Simulation summary

ordered In₀.₅Al₀.₅Sb (R3m), zinc substitutional on aluminum (site 2 of 2), substituted fraction x = 1/8 by r2SCAN → energy of substitution 0.57 eV
ordered In₀.₆Ga₀.₄Te (C2/m), neutral tellurium-on-indium antisite (site 2 of 2), 30-atom simulation cell, with respect to the elemental phases by r²SCAN+D3(BJ)-ATM → defect formation energy 1.15 eV
Cd2InSbO6 (R3), Li substituting for Cd (3-fold site), 1 in 6 by r2SCAN → a-axis lattice constant 5.521 Å, lattice parameter c 14.12 Å, average distance from the impurity site to the 3 nearest atoms 2.098 Å, ΔV/V (per-atom volumes) -1.287 %
TiCo₂Al₂ (R3m) by LDA → electronic DOS in a window of about ±0.2 eV centered on the Fermi energy 1.088 states/eV per atom, spin polarization near EF -7.27 %, highest spin magnetic moment among all atomic sites 0.502 μB
LaTaGe, slab model of the (100) surface, thickness: approx. 8 Å, indexing: ordered cell by HISS → calculated bandgap 0.00 eV
NbMoSSe₃ (Pmm2), arsenic substitutional on sulfur, substituted fraction x = 1/4 by MS0 → electronic DOS in a window of about ±0.4 eV centered on the Fermi energy 0.494 states/eV per atom
Y₃Sc₂GaSe₆ (Cm) by AM05 → cell volume per atom 22.2 Å3/atom
V₄Mn₃Mo (Im3̄m) by LDA (VWN) → total magnetic moment per atom 0.04 μ_B/atom